With WC, we obtain for CoCu2 in P-3m1, trigonal (pressure: 4 GPa) a DOS within ~0.2 eV of EF of 0.766 states/eV per atom, an average vF of 3.929 10⁵ m/s, a degree of spin polarisation around EF of -52.72 % and a largest atomic spin magnetic moment of 1.478 μ_B.
Calculations on SrFeSnBi in I4/mmm, tetragonal (at the lattice parameters of SrFePbBi) with DFT (PBEsol) yield a DOS within ~0.2 eV of EF of 1.103 states/eV per atom and a largest atomic spin magnetic moment of 2.299 μ_B.